tetragonal SiS2 [I-42d], +0.75% biaxial strain in the (001) plane
functional: r2SCAN
calculated band gap: 3.60 eV

2H delafossite AgAlO2, +3% (0001) biaxial strain
functional: PBEsol
energy relative to the unstrained cell: 20.19 meV/atom
mean in-plane stress, positive in tension: 9.536 GPa

Sr2PbZrO6 [Fm-3m]
functional: SCAN
formation energy: -2.75 eV per atom

Zr2S2SeTe, 2D form
functional: r2SCAN
remark: doubtful
electron affinity: 5.02 eV

Sc3InGa2N6 [Cm], -1.5% (001) biaxial strain
functional: PBEsol
lattice constant a: 15.88 Å
lattice constant b: 3.102 Å
lattice constant c: 5.473 Å
density: 6.151 g/cm³
mean distance to the nearest neighbour: 2.156 Å
shortest distance from Ga to its first shell of neighbours: 2.116 Å

Nb3V3Sn2 [R32]
functional: RPBE
density of states within about 0.2 eV of the Fermi level: 1.333 states/eV per atom

TaNb2AsO10 [Pm], at a pressure of 4 GPa
functional: r2SCAN
mean electron effective mass: 0.73 electron masses

CeY [R-3m]
functional: PBE
mean Fermi velocity: 1.443 10⁵ m/s
spin polarisation near the Fermi level: 48.38 %
largest spin moment on one atom: 0.581 μB

MgHgO2 [P3m1]
functional: PET-OMat-S (machine-learned potential)
shear modulus (Hill average): 29.79 GPa
Young's modulus (Hill average): 80.48 GPa
elastic constant C11: 118.2 GPa
elastic constant C12: 70.58 GPa
elastic constant C13: 59.30 GPa
elastic constant C33: 211.3 GPa

PbZn5SeTe5 [P3m1]
functional: HSE06@PBE
remark: doubtful: the step to a band edge, which was taken from another method's bands, may not hold here
calculated smallest direct gap: 0.877 eV

SnSi3O8 [C2], uniaxial [010] strain of -1.5%
functional: PBEsol
energy relative to the unstrained cell: 0.612 meV/atom
uniaxial stress, positive in tension: -0.431 GPa

La2Al3In [Pmm2]
functional: PET-OMAD-S (machine-learned potential)
volume: 24.2 Å³ per atom